First-principles data

HSE06 hybrid DFT gives neutral interstitial O in MnSb4Se7 (space group C2/m) (simulation box of 36 atoms) (remark: not the ground state; doubtful: the moment doesn't fit the electron count, so bands are partly filled on this k-mesh) a computed widest band gap in the vicinity of the Fermi level of 0.840 eV, a computed HOMO-LUMO gap of 0.000 eV, a net spin magnetic moment per cell of 13.5 μ_B and a highest spin magnetic moment among all atomic sites of 4.527 μ_B. rev-vdW-DF2 predicts that a neutral Ta-on-Mo antisite (next to 3 Mo, 2 Ta and 3 W) in Ta4W3Mo4 (space group C2/m) (44-atom supercell, elemental reference states) (remark: doubtful: it includes the strain energy of another functional's geometry) has a defect formation enthalpy ΔH_f of -0.12 eV. r2SCAN meta-GGA predicts that substitutional In in face-centered cubic Au (on 1 of 27 sublattice sites) (remark: doubtful) has an electronic DOS in a window of about ±0.4 eV centered on the Fermi energy of 0.247 states/eV per atom. r2SCAN meta-GGA predicts that Zn4SiGeSe8 (space group I-4) has a hole conductivity effective mass (directional harmonic mean) of 1.277 m_0 and an excess enthalpy over a mechanical mixture of I-42d Zn2SiSe4 and I-42d Zn2GeSe4 of 0.976 meV atom⁻¹. HSE06 hybrid DFT predicts that FeCoNi3 (space group I4mm) has an electronic DOS in a window of about ±0.2 eV centered on the Fermi energy of 0.394 states/eV per atom, a near-E_F spin polarization of -52.29 % and a highest spin magnetic moment among all atomic sites of 3.175 μ_B. SevenNet-l3i5 (machine-learned potential) gives the (100) surface of SrCuNiP2 (space group I-4m2) (12.0 Å film) a surface energy of 0.70 J m⁻². SevenNet-l3i5 (machine-learned potential) gives a Ge-on-In substitution in Mg2La3In (space group C2/m) (on 1 of 4 sublattice sites) a substitution energy E_sub of -0.61 eV. PET-OMat-S (machine-learned potential) predicts that CaYNi2As2 (space group P-3m1) has a K_0 of 86 GPa.